Relaxed structures from a DFT study of Si on B's site at the As core of the 30° Shockley partial in BAs (F-43m)

They can include metastable forms and reference structures, such as a clean host or a free molecule. Learned potentials proposed many of the starting structures, and made any amorphous part.

The defect in the dipole's cell (As288B287Si, charge +1), relaxed in r2SCAN:
576
Lattice="18.0959 -16.6167 0.8433 17.1672 16.6167 -0.6945 0 0 13.5337" pbc="T T T"
As 10.569 7.983 -0.266
B 24.258 8.634 -0.211
B 12.542 8.651 -0.167
B 14.59 3.107 -0.056
As 14.533 5.179 -0.113
As 20.4 5.178 -0.092
B 16.488 5.867 -0.091
B 22.338 5.874 -0.137
As 16.467 7.938 -0.104
As 22.318 7.935 -0.146
B 18.422 8.623 -0.099
As 12.551 10.731 -0.147
As 18.424 10.693 -0.076
B 14.528 11.404 -0.084
B 20.376 11.377 -0.095
As 18.514 2.413 -0.019
B 20.447 3.11 -0.046
As 20.396 13.446 -0.039
As 14.572 13.477 -0.016
B 16.547 14.168 0.009
As 16.668 -0.353 0.088
B 12.807 0.327 0.078
B 18.596 0.342 0.067
B 22.654 -2.403 0.223
As 10.915 -0.399 0.153
B 10.942 -2.482 0.255
As 24.707 -5.841 0.378
B 9.051 -5.306 0.401
As 9.053 -3.286 0.397
As 26.687 -3.012 0.421
As 7.09 -5.941 0.499
B 26.682 -5.124 0.471
B 5.17 -2.492 0.613
B 28.708 -2.371 0.775
As 5.212 -0.398 0.754
B 3.334 0.346 0.832
As 34.771 -0.355 0.973
B 32.856 0.354 1.019
As 3.511 2.434 1.022
B 5.505 3.115 1.099
As 28.854 -0.293 1.155
As 5.582 5.201 1.154
B 29.113 3.186 1.295
As 29.138 5.233 1.323
B 7.56 5.902 1.347
B 25.252 5.911 1.444
B 9.568 8.674 1.394
As 27.18 2.523 1.487
As 11.574 5.18 1.504
As 23.322 5.193 1.541
As 13.522 7.951 1.542
As 25.239 7.958 1.451
As 21.437 2.422 1.646
B 11.668 3.099 1.59
B 23.361 3.128 1.583
As 17.474 5.175 1.611
B 13.539 5.872 1.56
B 19.42 5.864 1.6
As 19.397 7.931 1.588
B 15.487 8.632 1.584
B 21.344 8.618 1.558
As 15.495 10.708 1.609
As 21.341 10.679 1.577
B 17.459 11.392 1.627
B 21.533 0.351 1.729
As 9.76 2.299 1.669
As 15.584 2.411 1.663
B 17.526 3.105 1.66
As 17.496 13.466 1.689
B 19.454 14.158 1.68
B 17.744 -13.472 1.846
As 8.092 -0.57 1.756
As 13.755 -0.366 1.806
As 19.602 -0.348 1.761
As 25.397 -0.292 1.752
B 9.928 0.256 1.843
B 15.683 0.341 1.771
As 15.787 -14.172 1.855
As 17.793 -11.401 1.907
B 19.755 -10.71 1.924
As 19.775 -8.634 1.949
B 15.864 -7.945 1.946
As 15.851 -5.878 1.934
B 17.796 -5.184 1.922
As 17.754 -3.114 1.873
B 13.841 -2.436 1.887
B 19.697 -2.419 1.87
B 13.913 -10.699 1.958
As 13.919 -8.638 1.977
B 21.739 -7.945 1.992
As 21.735 -5.866 1.973
B 11.946 -5.216 1.991
B 23.697 -5.165 2.036
As 11.918 -3.15 1.952
As 23.666 -3.086 1.965
B 25.619 -2.354 2.022
B 10.023 -7.983 2.078
As 10.016 -5.934 2.086
B 8.068 -2.576 2.08
As 25.684 -8.624 2.153
As 27.679 -5.843 2.209
B 6.118 -5.262 2.216
B 27.167 0.572 2.174
As 6.128 -3.212 2.255
B 29.667 -5.187 2.378
B 6.345 0.311 2.413
As 29.706 -3.107 2.451
B 31.71 -2.438 2.527
As 2.376 -0.365 2.506
B 0.46 0.35 2.553
As 31.903 -0.353 2.696
B 30.026 0.351 2.776
As 6.551 2.379 2.767
As 30.078 2.454 2.928
B 28.168 5.922 3.036
B 8.579 3.031 3.142
B 26.207 3.287 3.139
As 8.583 5.148 3.063
As 26.207 5.29 3.132
As 10.556 7.961 3.12
B 10.559 5.862 3.157
B 22.345 5.872 3.245
As 22.322 7.934 3.237
B 12.531 8.642 3.219
B 24.267 8.623 3.173
As 12.544 10.728 3.241
As 12.653 2.399 3.328
As 24.326 2.459 3.278
B 14.596 3.105 3.337
B 20.454 3.108 3.336
As 14.532 5.179 3.274
As 20.405 5.176 3.29
B 16.488 5.867 3.293
As 16.468 7.939 3.28
B 18.423 8.625 3.284
As 18.428 10.696 3.307
B 14.521 11.402 3.304
B 20.383 11.382 3.287
As 20.415 13.454 3.341
B 18.617 0.343 3.446
B 24.361 0.37 3.391
As 18.52 2.414 3.363
As 14.563 13.477 3.375
B 16.538 14.167 3.399
As 18.688 -14.176 3.53
As 16.686 -0.352 3.468
As 22.477 -0.334 3.459
B 12.753 0.326 3.487
B 14.846 -13.464 3.575
B 20.657 -13.474 3.56
As 14.878 -11.396 3.629
As 20.724 -11.401 3.618
B 16.827 -10.706 3.61
As 16.84 -8.635 3.633
B 18.793 -7.944 3.637
As 18.783 -5.873 3.624
B 14.87 -5.192 3.626
B 20.737 -5.182 3.645
As 14.83 -3.124 3.58
As 20.694 -3.11 3.588
B 16.764 -2.423 3.553
B 22.64 -2.403 3.611
As 10.828 -0.421 3.582
B 22.702 -10.718 3.681
As 11.004 -8.652 3.745
As 22.728 -8.632 3.701
B 12.944 -7.953 3.68
As 12.932 -5.893 3.671
B 10.933 -2.477 3.653
B 24.697 -7.93 3.807
As 24.708 -5.839 3.766
B 9.027 -5.244 3.791
As 9.016 -3.178 3.792
As 26.702 -3.025 3.799
As 7.089 -5.939 3.884
B 26.688 -5.13 3.854
B 5.204 -2.483 3.99
B 27.228 0.567 3.998
B 28.736 -2.388 4.137
As 5.337 -0.396 4.103
B 3.41 0.341 4.183
As 34.745 -0.356 4.382
As 28.986 -0.316 4.417
B 32.825 0.352 4.433
As 3.552 2.428 4.382
B 5.552 3.109 4.453
As 5.596 5.191 4.533
B 29.132 3.194 4.646
As 27.212 2.515 4.717
As 29.144 5.238 4.696
B 7.579 5.861 4.703
B 9.565 8.669 4.776
As 9.627 2.354 4.916
As 11.564 5.169 4.884
As 23.32 5.195 4.934
B 13.532 5.865 4.943
B 25.25 5.914 4.856
As 13.519 7.945 4.924
As 25.239 7.959 4.854
B 21.343 8.617 4.941
As 25.524 -0.277 5.013
As 15.592 2.412 5.047
As 21.433 2.422 5.038
B 11.603 3.086 4.956
B 17.531 3.106 5.043
B 23.356 3.13 4.974
As 17.475 5.175 4.993
B 19.421 5.864 4.982
As 19.397 7.931 4.971
B 15.486 8.629 4.967
As 15.497 10.704 4.991
As 21.338 10.677 4.962
B 17.461 11.391 5.008
B 15.696 0.34 5.142
B 21.514 0.351 5.137
As 17.502 13.464 5.068
B 19.462 14.159 5.057
As 15.779 -14.173 5.248
B 17.737 -13.472 5.237
As 13.774 -0.365 5.173
As 19.591 -0.348 5.164
As 17.79 -11.4 5.293
B 13.916 -10.695 5.338
B 19.753 -10.707 5.31
As 19.775 -8.632 5.334
B 15.865 -7.944 5.329
As 15.851 -5.877 5.318
B 17.795 -5.184 5.307
As 11.924 -3.156 5.332
As 17.752 -3.114 5.258
As 23.679 -3.074 5.344
B 13.846 -2.437 5.266
B 19.694 -2.419 5.257
B 9.798 0.293 5.254
As 13.921 -8.636 5.359
B 21.74 -7.942 5.376
As 21.739 -5.862 5.357
B 11.95 -5.22 5.371
B 23.703 -5.156 5.419
B 25.645 -2.341 5.386
As 25.694 -8.652 5.523
B 10.023 -7.984 5.451
As 10.018 -5.937 5.45
B 8.043 -2.567 5.548
As 27.675 -5.846 5.595
B 6.113 -5.264 5.602
As 6.115 -3.215 5.651
B 29.658 -5.183 5.767
As 29.693 -3.099 5.847
B 31.69 -2.432 5.919
As 8.033 -0.564 5.912
As 2.411 -0.364 5.863
B 0.494 0.35 5.915
B 6.232 0.333 5.851
As 31.804 -0.341 6.111
B 29.855 0.385 6.199
As 6.525 2.396 6.158
As 30.028 2.466 6.318
As 8.573 5.146 6.443
B 28.173 5.909 6.418
B 8.562 3.038 6.486
B 26.269 3.117 6.511
As 26.242 5.199 6.509
B 10.553 5.858 6.536
As 10.555 7.956 6.5
B 22.338 5.874 6.63
As 22.319 7.935 6.62
B 12.531 8.639 6.599
B 24.259 8.634 6.556
As 12.546 10.723 6.62
B 24.512 0.383 6.739
As 12.638 2.402 6.688
As 18.517 2.413 6.747
As 24.349 2.442 6.654
B 14.587 3.107 6.711
B 20.449 3.11 6.721
As 14.532 5.179 6.654
As 20.401 5.178 6.675
B 16.488 5.867 6.676
As 16.467 7.938 6.663
B 18.422 8.624 6.668
As 18.425 10.694 6.691
B 14.524 11.4 6.682
B 20.377 11.379 6.671
As 20.4 13.45 6.726
As 22.559 -0.334 6.82
B 12.803 0.331 6.846
B 18.597 0.342 6.834
As 14.57 13.475 6.75
B 16.545 14.167 6.775
As 18.706 -14.176 6.903
B 20.68 -13.477 6.925
B 16.76 -2.425 6.937
As 10.91 -0.393 6.922
As 16.669 -0.354 6.855
B 14.82 -13.47 6.962
As 14.869 -11.399 7.014
As 20.732 -11.403 6.996
B 16.822 -10.707 6.993
As 16.838 -8.636 7.016
B 18.793 -7.943 7.02
As 18.784 -5.871 7.006
B 14.866 -5.193 7.01
B 20.74 -5.179 7.027
As 14.827 -3.125 6.965
As 20.701 -3.105 6.969
B 10.941 -2.478 7.025
B 22.654 -2.402 6.99
B 22.708 -10.722 7.058
As 10.998 -8.653 7.129
As 22.731 -8.636 7.081
B 12.942 -7.958 7.064
As 12.928 -5.897 7.055
As 24.709 -5.846 7.145
B 24.703 -7.945 7.179
B 9.052 -5.306 7.169
B 26.682 -5.125 7.238
As 9.054 -3.287 7.165
As 26.687 -3.013 7.188
As 7.09 -5.941 7.265
B 5.174 -2.479 7.375
B 28.708 -2.371 7.541
As 5.223 -0.376 7.506
B 3.34 0.35 7.594
As 34.77 -0.356 7.737
B 32.855 0.354 7.784
As 3.537 2.434 7.77
B 5.543 3.115 7.84
As 28.853 -0.293 7.922
As 5.59 5.194 7.92
B 29.113 3.186 8.062
As 29.138 5.233 8.09
B 7.575 5.864 8.081
As 9.651 2.364 8.244
B 25.252 5.911 8.211
As 25.24 7.958 8.218
B 9.566 8.667 8.155
As 27.18 2.523 8.254
B 11.614 3.095 8.329
As 11.569 5.174 8.26
As 23.322 5.193 8.308
B 13.534 5.869 8.325
As 13.519 7.948 8.307
B 21.344 8.618 8.324
As 21.341 10.679 8.343
As 15.589 2.411 8.425
As 21.437 2.422 8.413
B 17.529 3.105 8.425
B 23.361 3.128 8.35
As 17.474 5.175 8.377
B 19.42 5.865 8.366
As 19.398 7.931 8.355
B 15.485 8.631 8.35
As 15.495 10.706 8.375
B 17.458 11.392 8.393
B 19.453 14.158 8.444
As 8.092 -0.569 8.515
As 19.603 -0.348 8.528
As 25.397 -0.291 8.519
B 15.684 0.34 8.537
B 21.534 0.351 8.496
As 17.495 13.465 8.454
As 15.786 -14.172 8.619
B 17.741 -13.472 8.608
As 17.754 -3.114 8.64
B 19.698 -2.419 8.637
As 13.756 -0.366 8.569
B 9.903 0.308 8.576
As 17.793 -11.401 8.672
B 13.913 -10.699 8.725
B 19.754 -10.708 8.687
As 13.919 -8.638 8.744
As 19.775 -8.634 8.714
B 15.864 -7.945 8.712
As 15.851 -5.878 8.701
As 21.735 -5.866 8.739
B 17.796 -5.184 8.689
As 11.92 -3.156 8.713
As 23.666 -3.086 8.73
B 13.842 -2.437 8.653
B 10.023 -7.983 8.845
B 21.738 -7.944 8.755
B 11.948 -5.219 8.756
B 23.697 -5.164 8.799
B 8.068 -2.575 8.847
B 25.619 -2.354 8.788
As 25.693 -8.651 8.903
As 10.016 -5.935 8.852
B 27.167 0.572 8.941
As 27.678 -5.848 8.974
B 6.118 -5.26 8.98
As 6.128 -3.21 9.016
B 29.665 -5.19 9.143
As 29.706 -3.109 9.217
B 6.342 0.309 9.176
B 31.71 -2.439 9.294
As 2.375 -0.365 9.265
B 0.46 0.349 9.316
As 31.903 -0.353 9.462
B 30.027 0.351 9.543
As 6.543 2.379 9.521
As 30.079 2.454 9.694
B 8.565 3.04 9.815
As 8.579 5.15 9.816
B 28.168 5.922 9.803
B 26.208 3.287 9.906
As 26.207 5.29 9.9
B 10.557 5.861 9.914
As 10.556 7.96 9.882
B 24.266 8.623 9.939
As 24.326 2.459 10.046
As 14.532 5.178 10.036
B 22.345 5.873 10.012
As 16.467 7.938 10.045
As 22.322 7.934 10.003
B 12.531 8.642 9.984
As 12.544 10.728 10.006
As 12.651 2.4 10.059
As 18.52 2.414 10.129
B 14.594 3.105 10.09
B 20.454 3.108 10.103
As 20.405 5.176 10.057
B 16.487 5.867 10.059
B 18.423 8.624 10.05
As 18.427 10.695 10.073
B 14.522 11.402 10.07
B 20.381 11.38 10.053
As 14.564 13.477 10.141
As 20.41 13.45 10.105
As 16.686 -0.352 10.234
As 22.477 -0.334 10.226
B 12.751 0.328 10.247
B 18.617 0.343 10.212
B 24.362 0.37 10.158
B 16.538 14.167 10.164
As 18.687 -14.176 10.286
B 14.846 -13.464 10.341
B 20.656 -13.473 10.302
As 14.831 -3.124 10.346
B 16.765 -2.424 10.319
As 10.825 -0.421 10.31
As 14.878 -11.396 10.396
As 20.723 -11.4 10.379
B 16.827 -10.706 10.375
B 22.7 -10.715 10.437
As 16.84 -8.636 10.399
B 12.944 -7.953 10.447
B 18.793 -7.945 10.403
As 12.933 -5.894 10.438
As 18.783 -5.873 10.39
B 14.87 -5.192 10.393
B 20.737 -5.182 10.411
As 20.694 -3.11 10.354
B 10.933 -2.479 10.405
B 22.641 -2.403 10.377
As 11.004 -8.652 10.512
As 22.727 -8.631 10.463
As 24.709 -5.841 10.524
B 24.698 -7.933 10.552
As 7.088 -5.938 10.65
B 9.027 -5.243 10.558
B 26.688 -5.13 10.616
As 9.016 -3.177 10.556
As 26.702 -3.025 10.565
B 5.198 -2.493 10.751
B 27.229 0.567 10.765
B 28.736 -2.388 10.903
As 5.321 -0.412 10.852
B 3.401 0.337 10.944
As 34.746 -0.356 11.148
As 3.521 2.427 11.129
As 28.987 -0.316 11.183
B 32.826 0.352 11.199
B 5.503 3.117 11.172
As 5.583 5.2 11.295
B 29.133 3.194 11.413
B 7.562 5.896 11.435
As 9.715 2.299 11.511
As 27.213 2.515 11.485
As 29.144 5.238 11.463
B 9.568 8.675 11.538
As 11.567 5.174 11.641
B 25.25 5.914 11.623
As 25.239 7.96 11.621
B 11.646 3.091 11.704
B 23.355 3.13 11.741
As 23.32 5.195 11.701
B 13.535 5.867 11.708
B 19.42 5.864 11.748
As 13.521 7.947 11.689
As 19.397 7.93 11.737
B 15.487 8.629 11.733
B 21.342 8.616 11.707
As 21.337 10.677 11.728
As 25.525 -0.277 11.78
As 15.588 2.411 11.808
As 21.432 2.422 11.805
B 17.528 3.105 11.808
As 17.475 5.175 11.759
As 15.498 10.705 11.757
B 17.461 11.391 11.775
As 17.501 13.464 11.835
B 19.461 14.157 11.823
As 13.773 -0.365 11.934
As 19.591 -0.348 11.931
B 15.694 0.34 11.907
B 21.514 0.351 11.904
As 15.78 -14.173 12.013
B 17.74 -13.472 12
As 17.752 -3.114 12.025
B 13.845 -2.437 12.031
B 19.694 -2.42 12.024
B 9.811 0.263 11.999
As 17.791 -11.4 12.058
B 13.917 -10.695 12.105
B 19.753 -10.707 12.074
As 13.921 -8.636 12.127
As 19.775 -8.632 12.099
B 15.865 -7.944 12.096
B 21.74 -7.941 12.14
As 15.851 -5.877 12.086
As 21.739 -5.861 12.122
B 11.949 -5.218 12.136
B 17.796 -5.184 12.074
As 11.922 -3.153 12.092
As 23.679 -3.075 12.109
B 10.023 -7.984 12.218
As 10.018 -5.937 12.216
B 23.704 -5.159 12.182
B 25.645 -2.341 12.152
As 25.686 -8.627 12.275
B 8.041 -2.565 12.314
As 27.675 -5.841 12.36
B 6.113 -5.265 12.369
As 6.112 -3.216 12.417
B 29.66 -5.181 12.532
As 29.694 -3.097 12.613
As 2.408 -0.365 12.63
B 6.191 0.281 12.609
B 31.691 -2.431 12.686
As 8.028 -0.558 12.677
B 0.493 0.35 12.683
As 31.805 -0.34 12.878
As 6.327 2.335 12.89
B 29.856 0.385 12.965
As 30.03 2.466 13.085
As 8.572 5.332 13.206
B 28.174 5.909 13.185
Si 8.543 3.013 13.295
B 26.269 3.117 13.278
As 26.242 5.199 13.276
B 10.588 5.892 13.303
As 24.349 2.442 13.421
B 24.512 0.382 13.506
As 12.646 2.397 13.454
As 22.559 -0.334 13.586
As 18.702 -14.176 13.671
B 14.823 -13.47 13.729
B 20.674 -13.477 13.693
As 14.825 -3.124 13.731
As 20.701 -3.105 13.736
B 16.759 -2.424 13.704
As 14.869 -11.399 13.781
As 20.728 -11.403 13.763
B 16.823 -10.708 13.76
B 22.702 -10.718 13.824
As 16.839 -8.636 13.783
As 22.728 -8.632 13.848
B 12.941 -7.956 13.831
B 18.794 -7.944 13.787
As 12.927 -5.894 13.822
As 18.785 -5.872 13.773
B 14.865 -5.192 13.777
B 20.74 -5.179 13.794
As 10.998 -8.653 13.895
B 24.7 -7.938 13.945
